DFT results

formula	system	method	remark	isotropic hyperfine parameter a for ¹⁷O [MHz]	anisotropic part b of the ¹⁷O hyperfine interaction (A∥ = a_iso + 2b) [MHz]
α-quartz silicon dioxide	oxygen-site nitrogen (N_{O}), charge 0, spin 1/2, about C1 symmetry, nucleus: O with 2 Si at 1.61 Å, 2.69 Å from the atom with the most spin, the lower in isotropic coupling's size of 2 such	r²SCAN on HSE06 geometries	in a test radical the isotropic part was over 25% off the all-electron value	-2.37	-1.32